[GGA-PBEsol] UOS (space group P4/nmm), (100) face, 7.5 Å thick layer (remark: doubtful): electronic DOS in a window of about ±0.2 eV centered on the Fermi energy = 1.824 states/eV per atom, spin polarization near the Fermi level = 96.21 %
[HISS] Cu₂NiCo₃ (space group P6̄m2) (remark: doubtful: the cells may be in different spin or electronic states, so their differences needn't come from the stated change): electronic DOS in a window of about ±0.2 eV centered on the Fermi energy = 0.349 states/eV per atom, spin polarization near the Fermi level = -42.93 %
[GGA-PBEsol] IrGe4 (space group Ccce): electronic DOS in a window of about ±0.2 eV centered on the Fermi energy = 0.325 states/eV per atom
[optPBE-vdW] PdTi₂, (101) thin film, ca. 12 Å thick, outermost titanium exchanged for magnesium: electronic DOS in a window of about ±0.2 eV centered on the Fermi energy = 0.883 states/eV per atom